PtAg<sub>5</sub> (space group P4/mmm); DFT-PBEsol; density of states within about 0.4 eV of the Fermi level 0.386 states/eV per atom
Pb<sub>5</sub>SSe<sub>2</sub>Te<sub>2</sub> (space group C2/m), (0 1 0) slab, thickness t = 6.6 Å; DFT-r2SCAN; mean distance to the nearest neighbour 2.891 Å; distance between the film's outermost nuclei 4.606 Å; shortest distance between two atoms 2.667 Å
CaHOF (space group Pmn2<sub>1</sub>), (0 1 0) slab, thickness t = 11.1 Å; HISS; calculated band gap 7.51 eV
CrRh (space group P4/mmm), Pd substituting for Rh, 1 in 16; LAK; density of states within about 0.4 eV of the Fermi level 0.922 states/eV per atom